Computed values

a-HfO2 (6.7 OH/nm²), reaction HfCl4 → HfCl3* + Cl* at a full inhibitor layer of pinacolborane (bound by HBpin + H* → BC6H12O2* + H2; 3.3 per nm²), less one molecule per cell,, 1.19 nm² supercell
functional: rev-vdW-DF2//r²SCAN+rVV10
remark: not checked against measurements; one patch of a glass that a learned potential made
energy of the adsorbed products relative to the separated reactants: -0.84 eV